Simulation summary

According to r²SCAN on r²SCAN+rVV10 geometries, a surface Zn atom (bonded to 3 O, and to Cl of the adsorbate; 1.3 Å below the adsorbate-free surface's top heavy atom) beside the adsorbed product of the step O-H* + GaCl3 → O-GaCl2* + HCl on hydroxylated wurtzite ZnO(0001) (5.6 bridging OH/nm²) (adsorbed at a surface density of 0.92 × 10¹⁴ per cm²) (remark: the slab has an unscreened polarization field; the product may have lower forms) has an atoms-in-molecules (AIM) charge on Zn in the ground state of 1.25 e and a Q_Bader of Zn (final state, incl. core-hole charge) of 1.82 e.